DFT results

trigonal Pt1 Se6 Sn1 Ti1 (P312, No. 149), pressurized to 8 GPa; PBEsol+DMFT; largest lasting moment of a d shell in the paramagnet 0.137 μB; largest instantaneous moment of a d shell 1.442 μB; mass enhancement of the quasiparticles 1.118
hexagonal Ca1 Co5 (P6/mmm, No. 191); PBEsol+DMFT; largest lasting moment of a d shell in the paramagnet 0.934 μB; largest instantaneous moment of a d shell 1.598 μB; mass enhancement of the quasiparticles 2.644